## AgCuZn2 (R-3m)
DFT-PBEsol results
density of electronic states g(E) within roughly 0.2 eV on either side of the Fermi level: 0.269 states/eV per atom
⟨v_F⟩: 11.18 10⁵ m/s